Computed values

LaNiRhGa (space group R3m) / r²SCAN / La 5d orbital occupancy per atom: 2.1 / centre of gravity of the occupied La 5d states with respect to the Fermi energy: -2.45 eV / La 4f orbital occupancy per atom: 0.2 / centre of gravity of the occupied La 4f states with respect to the Fermi energy: -1.85 eV / Ni 3d orbital occupancy per atom: 8.9 / centre of gravity of the occupied Ni 3d states with respect to the Fermi energy: -1.75 eV
Ni<sub>2</sub>PdTe<sub>6</sub> (space group P-31m) / r²SCAN+rVV10 / electric field gradient V<sub>zz</sub> at Ni: 1.04 ×10²¹ V/m² / asymmetry parameter η of the Ni EFG tensor: 0.00 / magnitude of e²qQ/h at the Ni site: 4.07 MHz / max. NQR freq. (Ni): 2.03 MHz / electric field gradient V<sub>zz</sub> at Pd: 1.50 ×10²¹ V/m² / asymmetry parameter η of the Pd EFG tensor: 0.00
Rb<sub>2</sub>K<sub>3</sub>CuAs<sub>2</sub> (space group P6<sub>3</sub>/mmc) / r²SCAN+rVV10 / CBM effective mass: 0.26 m_0
Ca<sub>3</sub>Pd<sub>4</sub>Ge<sub>2</sub> (space group C2/m) / r²SCAN / width of the hyperbolic region: 0.50 eV / average interband contribution to Im(ε) in the 800–2500 nm range: 27